{"compound": "GeSb₂Se₄", "space_group": "R3m, No. 160", "method": "DFT-r2SCAN", "remark": "doubtful", "electron effective mass [m_e]": 0.19}
{"compound": "ScLuLa₂O₆", "space_group": "R3, No. 146", "method": "DFT-r2SCAN", "electron effective mass [m_e]": 0.72}
{"compound": "KCsGe₂I₆", "space_group": "R3m, No. 160", "method": "rSCAN", "electron effective mass [m_e]": 0.33}
{"compound": "MgSiO₃", "space_group": "C2/m, No. 12", "method": "PBE+D4", "electron effective mass [m_e]": 0.42}
{"compound": "In₃ScO₆", "space_group": "Pc, No. 7", "method": "DFT-PBEsol", "electron effective mass [m_e]": 0.25}
{"compound": "InGaAlAs3", "space_group": "Imm2", "method": "DFT (LDA)", "electron effective mass [m_e]": 0.03}
{"compound": "AlIn₄P₂As₃", "space_group": "I-4m2, No. 119", "method": "r²SCAN+D3(BJ)", "electron effective mass [m_e]": 0.07}
{"compound": "Al₂InP₂As", "space_group": "Imm2, No. 44", "method": "DFT-r2SCAN", "remark": "doubtful", "electron effective mass [m_e]": 0.34}
{"compound": "CoIn₂Li₃O₆", "space_group": "C2/m, No. 12", "method": "DFT-r2SCAN", "remark": "doubtful", "electron effective mass [m_e]": 2.09}
{"compound": "SnHfCdZnO₆", "space_group": "R3, No. 146", "method": "AM05", "electron effective mass [m_e]": 0.28}
{"compound": "Sn2SiGeO8", "space_group": "Pmmm", "method": "DFT-PBEsol", "electron effective mass [m_e]": 0.22}
{"compound": "cubic antiperovskite Ca₃NP", "method": "DFT (LDA)", "electron effective mass [m_e]": 0.26}
{"compound": "beta-V₂O₅", "method": "PBE+D3(BJ)", "remark": "doubtful", "electron effective mass [m_e]": 1.05}
{"compound": "Cs2AgInBr2Cl4", "space_group": "I4/mmm", "method": "DFT (LDA)", "remark": "doubtful: the gap is so narrow that the bands may be inverted", "electron effective mass [m_e]": 0.22}
{"compound": "LuAlO3", "space_group": "R3c", "method": "PBE+D3(BJ)", "electron effective mass [m_e]": 0.37}
{"compound": "MgH₂MoO₅", "space_group": "P-1, No. 2", "method": "DFT-PBEsol", "electron effective mass [m_e]": 3.19}
{"compound": "InAlSc₄N₆", "space_group": "C2/m, No. 12", "method": "PW91", "electron effective mass [m_e]": 0.40}
{"compound": "Mo3S4SeTe", "space_group": "Cm", "system": "sheet, 2 layers", "method": "r²SCAN+D3(BJ)", "electron effective mass [m_e]": 0.52}
{"compound": "BiCo₄Zr₄Sb₃", "space_group": "P-43m, No. 215", "method": "DFT-PBEsol", "electron effective mass [m_e]": 1.68}
{"compound": "Ti₂ZrHfS₈", "space_group": "P1, No. 1", "method": "DFT-PBE", "remark": "doubtful", "electron effective mass [m_e]": 2.02}
{"compound": "LiO4I", "space_group": "I41/a", "system": "sheet, 1 layer", "method": "PBE+D3(BJ)", "electron effective mass [m_e]": 1.06}
{"compound": "o-SiP", "system": "2D slab, 2-layer slab", "method": "LAK", "remark": "doubtful", "electron effective mass [m_e]": 0.27}
{"compound": "ordered HfTe₀.₂₅S₁.₇₅", "system": "2D slab", "method": "DFT-PBEsol", "electron effective mass [m_e]": 0.32}
{"compound": "SnHfZrPb₃O₉", "space_group": "Cm, No. 8", "method": "DFT-PBEsol", "remark": "doubtful", "electron effective mass [m_e]": 0.36}
{"compound": "Sn₃MgO₄", "space_group": "Amm2, No. 38", "method": "rVV10", "electron effective mass [m_e]": 0.34}
{"compound": "rhombohedral MoS₂", "system": "2D slab, 2-layer slab", "method": "non-SCC DFTB+LJ (tight binding)", "electron effective mass [m_e]": 0.60}
{"compound": "TaCu₃Se₂S₂", "space_group": "Cmm2, No. 35", "method": "DFT-PBEsol", "remark": "doubtful", "electron effective mass [m_e]": 1.11}
{"compound": "SrBa₃O₂I₄", "space_group": "Cm, No. 8", "method": "PBE+D3", "electron effective mass [m_e]": 0.33}
{"compound": "SiGeS2Se2", "space_group": "P1", "method": "DFT (LDA)", "electron effective mass [m_e]": 0.51}
{"compound": "SnO", "space_group": "Pmn21", "system": "sheet, 2 layers", "method": "rev-vdW-DF2", "electron effective mass [m_e]": 0.45}
{"compound": "ZnHg3Cd4Te8", "space_group": "C2", "method": "PBEsol+D3(BJ)", "remark": "doubtful: the gap is so narrow that the bands may be inverted", "electron effective mass [m_e]": 0.02}
{"compound": "InGaAl3As5", "space_group": "Cm", "method": "DFT-PBEsol", "electron effective mass [m_e]": 0.07}